Simulation summary

## bare TiN(100), one impact of a neutral 50 eV Ar atom, incident at 75° from the normal, on a line that passes 1.24 Å from N at the top and 1.97 Å from Ti 0.2 Å below the top, slab at 0 K, depths below the host's highest atom, negative above it
r2SCAN molecular dynamics results
remark: one trajectory, not a mean
distance between the projectile and the closest atom at time 153.2 fs: 4.56 Å

## CCCC on the mixed aluminum/ruthenium-terminated RuAl (110) surface
rev-vdW-DF2 results
closest C(ads)–Ru(surf) contact: 1.99 Å
closest C(ads)–Al(surf) contact: 2.11 Å
longest C-C bond length in the adsorbate: 1.40 Å

## ZrSi2 in Cmcm, randomly placed Zr atoms on Si sites, 11.8 per 100 lattice sites, or 18% of the Si sites
r2SCAN on PBEsol geometries results
remark: the lattice partly rebuilt itself on relaxing; a cell changed shape, which a film might not allow
density of states at the Fermi level: 0.41 states/(eV atom)

## the gas-phase oxidative addition Ru(CH2CHCH2)2 + SiH2Cl2 → Ru(CH2CHCH2)2(SiH2Cl)Cl
ωB97X-D3(BJ) results
singlet TS entropy with respect to the isolated reactants (step 2 of 2, 298 K, 1 bar): -198.0 J/(mol K)
ΔZPE‡ relative to separated reactants (singlet path, step 2 of 2): 11.3 kJ mol⁻¹

## bare monoclinic HfO2(-111), C atom (in C6H16NSi; bonded to 3 H and C; one of 4 alike) of reacted SiH3(NiPr2) (split into C6H16NSi (on O) and H (on Hf)), coverage 0.76 per nm²
HSE06 ΔSCF on r2SCAN+rVV10 geometries results
remark: not checked against measurements; other products may be lower
chemical shift ΔEb of the carbon 1s binding energy relative to carbon bonded to 3 hydrogen atoms and to carbon in SiH3(NiPr2) vapour: -0.23 eV

## Al2O3/Al0.25Ga0.75N(0001) interface with a nearby oxygen vacancy, z = 0.8 Å into the a-Al2O3 from interface 1, Al0.25Ga0.75N Ga face (0001) against amorphous Al2O3, coordinated by 2 Al and 1 Ga
HISS results
remark: one site in one model; a lower structure may be missing; the same calculation in HSE06 missed its lab check
+2/0 trap level above the Al0.25Ga0.75N valence band edge: 2.66 eV

## Aurivillius-phase SrBi2Ta2O9 in Cmc21, Zn on Bi's site
HSE06 results
remark: a further charge may be stable; not checked against measurements
upper limit of the stable charge-state range: 2 e
lowest stable charge state: -1 e

## SiC in P63mc, Si on C's site at the threading edge (a-type) dislocation, 4H polytype, Burgers vector 1/3⟨11-20⟩, line along [0001], glide plane (1-100), lowest core structure found, one defect per 10.1 Å of line
HSE06 on r2SCAN geometries results
remark: not checked against measurements
equilibrium charge state q at the dislocation core for EF = E_VBM + Eg/2: 0.00 e
stable q (bulk site, EF − EV = Eg/2): 0.00 e
charge transition level ε(+1/0) at the dislocation core, relative to the bulk VBM: 1.25 eV
charge transition level ε(0/-1) at the dislocation core, relative to the bulk VBM: 1.73 eV
ε(+1/0) − E_VBM in the bulk: 0.26 eV

## H loss from SiHCl3* to give SiCl3* and H* on the Si-terminated (112) facet of tetragonal-phase MoSi2 already carrying 16.9 F adatoms per nm², in-plane cell area 1.24 nm²
harmonic transition-state theory on r2SCAN+rVV10//rev-vdW-DF2 results
remark: the same calculation in rev-vdW-DF2 missed its lab check on clean surfaces' barriers; the layer has a lower arrangement that the search missed; the surface itself rearranges; the layer rearranges into a higher form than its reference, and a lower one may exist; may include a further rebuilding of the surface; further bonds break past the saddle
log10 of the reactive sticking probability at 300 °C, assuming no blocking by the layer: -32.8

## reaction Ru(CH2CHCH2)2(cod)* → Ru(CH2CHCH2)(CH2CCH2)(cod)* + H* on Ru(0001) precovered with 1.9 CH2CHCH2 per nm², 1.59 nm² cell, cod: 1,5-cyclooctadiene
rev-vdW-DF2 results
remark: this method missed its lab check on clean surfaces' barriers
ETS − EIS, with the adsorbed reactant as initial state: 0.74 eV

## zinc-blende InP in F-43m, Se on P's site next to interstitial H, charge 0, C3v symmetry
HSE06 at r2SCAN's lattice results
H-In bond distance at the defect in the 64-site cell with one k-point: 1.879 Å

## NiCl adsorbed on Al-terminated NiAl(100)
r2SCAN+rVV10//rev-vdW-DF2 results
remark: the same calculation in rev-vdW-DF2 missed its lab check
E_form (ref. Ni(s), HCl(g), H2(g)): -2.20 eV

## cubic Si in Fd-3m, No. 227, substitutional Ru on the Si site at the Lomer dislocation core, Burgers vector 1/2⟨110⟩, line along ⟨110⟩, glide plane (001), core structure: 5/7 ring, one defect per 15.4 Å of line
r2SCAN results
remark: the crystal between the cell's cores is strongly sheared
nearest-neighbor distance of Ru at the dislocation core, charge state 0: 2.23 Å
Loewdin partial charge of the ruthenium atom at the dislocation core, for overall defect charge 0: 0.08 e
separation between the most favourable binding site and the centre of the dislocation core in charge state 0: 7.9 Å
excess Voronoi volume, in the undecorated dislocation core, of the lowest-energy site for defect charge 0: -1.8 %

## breaking of the Si–F bond in Si(OH)3-F by aqueous OH⁻, 2 additional explicit water molecules, 1 M etchant, associative mechanism
ωB97M-V/SMD//B3LYP-D4 results
remark: this method missed its lab check; the change with temperature is unreliable
Δ‡G at 80 °C (greatest increase from the reactants or any preceding local minimum): 51.7 kJ mol⁻¹
log10(k_Eyring/s⁻¹) per bond at 80 °C with 1 mol/L etchant: 5.2

## uncovered AlN(10-10), band of the C-H stretch of CH3 bonded to N (the 4th highest in wavenumber of 6 such; 2 modes per cell) at the reacting site after the step Hf(NMe2)4 → Hf(NMe2)3* + NMe2*, in-plane cell area of 0.9 nm²
rev-vdW-DF2 results
remark: the product may have lower forms
intensity-weighted centroid of the harmonic frequencies: 2934 cm⁻¹

## cubic In2O3, Ga_In-Mo_In pair, charge +1, spin 1, on the In site with 6 O at a mean 2.18 Å and the In site with 6 O at a mean 2.19 Å, about C1 symmetry, nucleus: In with 6 O at 2.12 to 2.25 Å, 3.32 Å from the atom with the most spin
r2SCAN on HSE06 geometries results
e²Qq/h of ¹¹⁵In: 127 MHz
spin-up minus spin-down electron count in the atom's Voronoi cell: 0.011 electrons